DFT results

Formula & Space group & System & Functional & Remark & Result \\
\hline
HfSiO4 & I41/amd & P on Si's site next to a vacancy of Hf, charge -1, atom: P with 4 O at 1.50 to 1.56 Å, part of the defect & r2SCAN & - & net Bader charge on P in the ground state 3.73 e \\
gaseous S(OEt)2 & - & name: diethoxosulfur & r2SCAN-D4//ωB97X-D3(BJ) & not checked against measurements & vertical ionisation energy (VIE) 8.23 eV; first adiabatic ionization energy 7.65 eV; adiabatic electron affinity 0.40 eV; anion VDE 2.34 eV \\
osmium silicide OsSi & Pm3̄m & self-supporting film (orientation (110), thickness 1.46 nm), number of atomic layers: 7, T: 300 K, transport axis: [001] & r2SCAN & not checked against measurements & ballistic conductance per unit width at E − EF = -0.2 eV 12.8 G₀/nm; ballistic conductance per unit width at E − EF = -0.1 eV 12.5 G₀/nm; ballistic conductance per unit width at E − EF = +0.1 eV 10.1 G₀/nm; ballistic conductance per unit width at E − EF = +0.2 eV 10.0 G₀/nm \\
cassiterite (SnO₂) & - & silicon substituting for tin, M_tot = 1 μ_B at q = +1, M_tot = 0 μ_B at q = 0 & HSE06 + one-dimensional multiphonon theory & the carrier changes its orbital on the way; other routes probably dominate; such values missed their lab check badly, and real capture can be far faster & electron capture cross-section σn at 300 K via direct multiphonon emission, defect charge q = +1 before capture 9.8e-21 cm²; electron capture cross-section σn at 150 K via direct multiphonon emission, defect charge q = +1 before capture 2.9e-21 cm²; electron capture cross-section σn at 450 K via direct multiphonon emission, defect charge q = +1 before capture 2.7e-20 cm²; electron trapping coefficient at 300 K via direct multiphonon emission, trap charge state +1 prior to capture 2.4e-13 cm³/s; Ea of the electron capture cross section around 300 K, defect initially in charge state +1 0.06 eV \\
H_i near the a-Al₂O₃/bixbyite In₂O₃(001) interface & - & bixbyite In₂O₃, 2.6 Å from interface 2, O CN = 1 at q = +1, In CN = 1 at q = -1 & HSE06 & one site in one model; one charge is only metastable; this method missed its lab check & ε(+1/-1) − E_VBM, a-Al₂O₃ 3.37 eV; energy from the +1/-1 transition level up to the amorphous Al₂O₃ CBM 2.07 eV \\
bare Ge(100), with buckled dimers (p(2×2)) & - & W atom (in F4W; bonded to 4 F, and to 3 Ge of the surface) of the adsorbed product of the step WF5* → WF4* + F* (earlier: WF6 dissociates at its bond to F), coverage 0.78 per nm² & PBEsol ΔSCF on r2SCAN+rVV10 geometries & its lab check passed, but had no case like this; its calibration, in a metal, may not carry over; the product may have lower forms; less sure, as electrons probably drifted into a level that the hole pulls down; less sure for a transition metal in a compound & W 4f7/2 core ionization energy (relative to the vacuum level of the surface with no adsorbate, calibrated using one experimental peak) 38.50 eV \\
Mo diffusion along the coincidence interface of Ru(0001) with O-terminated α-quartz SiO2(0001) & - & coincidence-site match of 13:4 surface cells, θ = 13.9°, SiO₂ strain -0.9%, -0.9% & PBEsol & the same calculation in r2SCAN missed its lab check; an idealized interface; metastable, as the host can rebuild around the defect & segregation energy referenced to the solute's lowest-energy site in bulk Ru (negative values favor segregation) -1.15 eV \\
reaction Hf(MeCp)2N* → Hf(MeCp)2* + N* on Hf/N-terminated HfN(100) & - & - & harmonic transition-state theory on optB88-vdW//rev-vdW-DF2 & the same calculation in rev-vdW-DF2 missed its lab check on barriers; an adsorbate's ring lies on the surface, and has nearly left its metal; the barrier may be far too high, as the path may not begin at the reactant's lowest pose & lg(k_fwd/s⁻¹) at 200 °C -17.4; lg(k_fwd/s⁻¹) at 300 °C -12.2; lg(k_fwd/s⁻¹) at 400 °C -8.6 \\
carbon interstitial close to the amorphous HfO₂/amorphous In₃GaZn₂O₈ interface & - & 0.9 Å into the amorphous In3GaZn2O8 from interface 2, bonded to 3 O at charge +4, bonded to 1 In + 2 O at charge +2 & TASK & one site in one model; shallow levels aren't counted; includes a wider rearrangement of the stack; its depth differs with its charge & most stable charge state over the full EF range of the a-In₃GaZn₂O₈ bandgap 4 e \\
V_O near the interfaces of a HfO₂/SiO₂ bilayer on Si(001) & - & 1.7 Å into amorphous SiO₂ from interface 3 (second SiO₂/HfO₂ interface), site bonded to 2 Si & TASK & one site in one model; one charge is only metastable; the same calculation in HSE06 missed its lab check & +1/0 trap level above the silicon valence band edge -1.19 eV \\
the reaction RuO(PhEt)* → RuO* + PhEt* on Ru(10-11) & - & PhEt: ethylbenzene & harmonic transition-state theory on r2SCAN+rVV10//rev-vdW-DF2 & the same calculation in rev-vdW-DF2 missed its lab check on barriers; an adsorbate's ring lies on the surface, and has nearly left its metal & lg(k_fwd/s⁻¹) at 200 °C 9.2; lg(k_fwd/s⁻¹) at 300 °C 9.9; lg(k_fwd/s⁻¹) at 400 °C 10.3 \\
layered hexagonal (held flat) AlN with Mg on 25% of the cation sites and Zr on 25% of the cation sites, with the dopants confined to every second basal plane & - & no external stress, supercell composition Al₂₄Mg₁₂Zr₁₂N₄₈ & HSE06 on r2SCAN+rVV10 geometries & this method missed its lab check & calculated Eg (counting any defect levels) 2.73 eV \\